Crystal, Space group, System, Method, Result
zinc-blende gallium phosphide, "F-43m, no. 216", Sn_P defect, HSE06, "shortest Sn–Ga bond length, q = +1 2.51 angstrom; Δr(Sn) from the lattice site, q = +1 0.09 angstrom; shortest Sn–Ga bond length, q = 0 2.49 angstrom; Δr(Sn) from the lattice site, q = 0 0.03 angstrom; shortest Sn–Ga bond length, q = -1 2.49 angstrom; Δr(Sn) from the lattice site, q = -1 0.02 angstrom"
zinc-blende gallium antimonide, -, Sn_Sb defect, HSE06, "shortest Sn–Ga bond length, q = 0 2.59 angstrom; Δr(Sn) from the lattice site, q = 0 0.00 angstrom"